Calculations on a surface Mo atom (bonded to 10 Mo, and to F of the adsorbate; level with the adsorbate-free surface's top heavy atom; one of 7 alike) beside the adsorbed product of the step WF4* → WF3* + F* (earlier: WF6 dissociates at its bond to F, then the fragment gives F to the face) on pristine Mo(110) (θ = 0.89 nm⁻²) with RPBE ΔSCF on r2SCAN+rVV10 geometries (remark: its lab check passed, but had no case like this; the product may have lower forms) yield a Mo 3d5/2 binding energy (referenced to the Fermi level, calibrated to one measured line) of 227.79 eV and a Mo 3d5/2 CLS relative to the substrate component of -0.10 eV.